Computed values

## ScPt2Al in Fm-3m
LDA (VWN) results
DOS near E_F (about ±0.2 eV): 0.451 states/eV per atom
average Fermi velocity: 7.235 10⁵ m/s

## HgAl8 in I4/mmm
BLYP results
remark: doubtful
DOS near E_F (about ±0.2 eV): 0.319 states/eV per atom

## YNiAl2 in Cmcm
mBEEF results
DOS near E_F (about ±0.2 eV): 0.426 states/eV per atom

## Np2Ni2In in P4/mbm
PBEsol+SOC results
remark: not the ground state
DOS near E_F (about ±0.2 eV): 2.523 states/eV per atom
maximum local spin moment: 2.979 Bohr magnetons
largest orbital moment magnitude on any atom: 2.920 Bohr magnetons

## Hg2SnBi5 in Cm
LDA results
remark: doubtful: it relaxed to a cell whose proportions differ from the given one's by over 8%
DOS near E_F (about ±0.2 eV): 0.450 states/eV per atom

## MnCu4In3 in P3m1, using the AgCu4In3 cell parameters
r²SCAN results
DOS near E_F (about ±0.2 eV): 0.363 states/eV per atom
spin polarization near the Fermi level: -6.84 %
maximum local spin moment: 4.022 Bohr magnetons

## Mn5CoNi in R3m, -1% (0001) biaxial strain
r²SCAN results
DOS near E_F (about ±0.2 eV): 1.328 states/eV per atom
E_strained − E_unstrained: 4.169 meV per atom
mean in-plane normal stress in the tension-positive convention: -6.807 GPa

## MgTiNi4 in F-43m, using the MgZrNi4 cell parameters
revTPSS results
DOS near E_F (about ±0.2 eV): 0.773 states/eV per atom

## SrLaZn2Si2 in P-3m1, ε_biax = +2.25% in the (0001) plane, all other strains zero
SG4 results
DOS near E_F (about ±0.2 eV): 0.427 states/eV per atom
E_strained − E_unstrained: 12.00 meV per atom
mean in-plane normal stress in the tension-positive convention: 3.781 GPa

## CdPbBiSb in I212121
HSE06 results
DOS near E_F (about ±0.2 eV): 0.051 states/eV per atom

## Pd5AgP in P4/mmm
r²SCAN results
DOS near E_F (about ±0.2 eV): 0.421 states/eV per atom

## TiAuB in P-3m1
HSE06 results
DOS near E_F (about ±0.2 eV): 0.265 states/eV per atom

## HfFeGe in P63/mmc
PBEsol results
DOS near E_F (about ±0.2 eV): 0.833 states/eV per atom
spin polarization near the Fermi level: -1.73 %
maximum local spin moment: 0.153 Bohr magnetons

## Hf3Zr3Ta2N2 in Fmmm
vdW-DF3-opt2 results
DOS near E_F (about ±0.2 eV): 0.607 states/eV per atom

## BaMgF2 in R-3m
r²SCAN results
DOS near E_F (about ±0.2 eV): 0.110 states/eV per atom

## Cs2RhCl2Br4 in I4/mmm
PBEsol results
DOS near E_F (about ±0.2 eV): 0.960 states/eV per atom
spin polarization near the Fermi level: -49.44 %
maximum local spin moment: 0.438 Bohr magnetons

## CrPd2Rh in P4/mmm, using the CrNi2Rh cell parameters
PBEsol results
DOS near E_F (about ±0.2 eV): 1.026 states/eV per atom
average Fermi velocity: 3.440 10⁵ m/s
spin polarization near the Fermi level: 44.56 %
maximum local spin moment: 1.893 Bohr magnetons

## TiPt2Se5Te in P3m1
PBEsol results
DOS near E_F (about ±0.2 eV): 0.265 states/eV per atom

## TiIrRhIn in I-4m2
r²SCAN+SOC results
DOS near E_F (about ±0.2 eV): 0.292 states/eV per atom
average Fermi velocity: 6.366 10⁵ m/s

## YZn2Al in P63/mmc, using the YPd2Al cell parameters
PBEsol results
DOS near E_F (about ±0.2 eV): 0.221 states/eV per atom
G_VRH: 47.83 GPa
modulus of elasticity (Hill average): 120.1 GPa
c11: 151.6 GPa
c12: 65.16 GPa
c13: 52.80 GPa

## TaRuPt4 in F-43m
MS-B86bl results
remark: doubtful
DOS near E_F (about ±0.2 eV): 0.588 states/eV per atom

## Y4Ag3In in P4/mmm
PBEsol results
DOS near E_F (about ±0.2 eV): 0.781 states/eV per atom

## TiCu2 in Cmcm
r²SCAN results
DOS near E_F (about ±0.2 eV): 0.512 states/eV per atom

## Ru7Co3 in P-6m2
r²SCAN results
DOS near E_F (about ±0.2 eV): 0.850 states/eV per atom
spin polarization near the Fermi level: -10.22 %
maximum local spin moment: 1.838 Bohr magnetons